Computed values

free-standing Hf0.5Zr0.5O2 slab (parent phase: polar orthorhombic Pca21, orientation: (011), cation layers: 12), polar axis c, Hf and Zr in alternate planes, with 3 H2O taken up on each face and 1 × (H⁺ taken off on the positive face and H⁺ added on the negative face) per 37 Å² cell; r²SCAN+rVV10 (remark: not checked against measurements; some molecules are loosely bound and turn easily; sensitive to the arrangement of H); vacuum-level shift on going from the negatively to the positively polarised face 0.02 eV
uncovered (111) face of iridium, surface Ir atom (bonded to 9 Ir, and to Al of the adsorbate; level with the adsorbate-free surface's top heavy atom; one of 2 alike) beside reacted AlHMe2 (split into CH3Al (on Ir), H (on Ir) and CH3 (on Ir)), coverage 0.98 per nm²; r²SCAN+rVV10 (remark: other products may be lower); smallest bond length d(Ir–Ir) 2.65 Å; maximum Ir–Ir bond length 2.82 Å; surface–adsorbate Ir–Al bond length 2.48 Å
cleavage of C2H5* into CH3* and CH2* on PtSi(011) terminated by Si (axis convention b < a < c); RPBE//rev-vdW-DF2; activation barrier relative to the adsorbed reactant 2.64 eV
the aqueous reaction Si(CH3)2(OCH3)(CH2OC(O)(C(CH3)(=CH2))) + H2O → Si(OH)(CH3)2(CH2OC(O)(C(CH3)(=CH2))) + CH3OH, undissociated molecules at 1 mol/L in pure water, no explicit solvent; ωB97M-V/C-PCM//B3LYP-D4 (remark: checked against only a few measurements); G(products) − G(reactants) at 25 °C -12.8 kJ/mol
aqueous reaction Si(CH3)3(OSi(OH)3) + H3PO4 → Si(CH3)3(OP(O)(OH)2) + Si(OH)4, undissociated molecules at 1 mol/L in pure water, no explicit solvent; LC-ωPBE-D3(BJ)/SMD//B3LYP-D4 (remark: checked against only a few measurements); G(products) − G(reactants) at 25 °C -5.2 kJ/mol
Ge-doped InP (F-43m, 6.1×10²⁰ cm⁻³, 3.12% of P sites substituted), periodic array of neutral dopants, at the undoped r2SCAN+rVV10 lattice, no spin-orbit coupling; LAK on r²SCAN geometries (remark: not checked against measurements); spectral weight of the unfolded band at the Fermi surface 64 %; Ge character of the band at the Fermi surface 14 %; projected weight of the undoped band on the atom to be replaced, at the Fermi surface 2.3 %
lutetium-doped wurtzite AlN (33.3% of cation sites), stress-free, one quasi-random Al32Lu16N48 cell; PBEsol (remark: the same calculation in r2SCAN+rVV10 missed its lab check); thickness-mode electromechanical coupling coefficient kt² 17.5 %
c-boron nitride, boron–nitrogen divacancy (V_B–V_N), charge +2, spin 1, about C3v symmetry, nucleus: B with 4 N at 1.56 to 1.57 Å, 2.9 Å from the atom with the most spin, mean of 6 alike; r²SCAN on HSE06 geometries (remark: in a test radical the isotropic part was over 25% off the all-electron value); isotropic ¹¹B hyperfine coupling constant -1.31 MHz; ¹¹B anisotropic hyperfine constant b (A∥ = a + 2b) 0.35 MHz
(101) surface of α-cristobalite SiO2 with 4.9 Q³ silanols/nm², band of the O-H stretch of hydrogen-bonded OH bonded to Si (the higher in wavenumber of 2 such; one mode per cell) at the reacting site after the step O-H* + SiMe2(NMe2)2 → O-SiMe(NMe2)2* + CH4, 1.6 nm² cell; r²SCAN+rVV10 (remark: the product may have lower forms); average bond length for the stretching mode 0.974 Å; interatomic force constant along the bond axis, from the Cartesian Hessian 44.8 eV/Å²; H-bond contact distance between H and O 2.11 Å
a free-standing (111) film of 5 cation layers cut from polar orthorhombic (Pca21) ZrO2, polar axis c, with 1 × (F⁻ added on the positive face and H⁺ added on the negative face) per 46 Å² cell; r²SCAN+rVV10 (remark: not checked against measurements); surface stress f along the 7.17 Å cell axis (f > 0 for tension) 4.15 N/m; surface stress ⊥ 7.17 Å cell edge (+ tensile, − compressive) 2.85 N/m; absolute shear surface stress along the 7.17 Å lattice vector 0.07 N/m
gaseous P(NCO)3, name: tris(isocyanato)phosphine; ωB97M-V without VV10//ωB97X-D3(BJ) (remark: not checked against measurements); electronic contribution to the mean static polarizability 13.7 Å^3
TaN(10-11) surface reaction Ta(NH3)Br3* → Ta(NH2)Br3* + H* (ε phase, N-terminated slab); harmonic transition-state theory on RPBE//rev-vdW-DF2; log10 k_f(200 °C) in s⁻¹ 3.7; log10 k_f(300 °C) in s⁻¹ 5.2; log10 k_f(400 °C) in s⁻¹ 6.3; log10(k_rev/s⁻¹) at 300 °C, per site at unit coverages -3.3
amorphous oxide with a metal composition of In:Ga:Zn = 1:1:2, O atom (neighbours Ga at 1.82 Å (which has 3 O), Zn at 1.96 Å (4 O), In at 2.02 Å (4 O); 2.8 Å from the defect) at an O vacancy holding one H (charge 0; as H on metal; the missing O was bonded to 2 Ga and 1 Zn; nearest metals Ga at 1.9 Å, Zn at 2.5 Å, Ga at 2.7 Å, Zn at 3.1 Å and Zn at 3.2 Å); HSE06 on r²SCAN geometries (remark: a learned potential made the glass; this form is never the stable one in HSE06); s-channel spin population in the atom's projector augmented-wave sphere 0.005 electrons; atomic p spin population (PAW sphere) 0.047 electrons
gas-phase dissociation SeH(SiMe3)⁻ (in loosely held pieces) → SeH + SiMe3⁻; ωB97M-V//ωB97X-D3(BJ) (remark: not checked against measurements; the ion is at best metastable); energy of dissociation at 0 K 2.04 eV
F on O's site in amorphous In-Ga oxide (In:Ga = 1:5), at an O site originally bonded to Ga at 1.89 Å, Ga at 1.93 Å, Ga at 2.06 Å, Ga at 2.28 Å; r2SCAN (remark: a learned potential made the glass; not checked against measurements; one site in one model; includes a lasting rearrangement of the glass); reaction energy for filling the oxygen vacancy with ½F2 (charge state 0 → +1, Fermi level at the CBM, negative if favorable) -5.16 eV; reaction energy for filling the oxygen vacancy with ½F2 (charge state +2 → +1, Fermi level at the CBM, negative if favorable) -4.47 eV
additional aluminum atom in the amorphous La2Si2O7 matrix, charge +1, mean over cells; PBEsol on r²SCAN geometries (remark: not checked against measurements; a learned potential made the glass; a saddle is unconfirmed; a lower path may be missing); migration barrier over 10 Å from the lowest-energy site 3.47 eV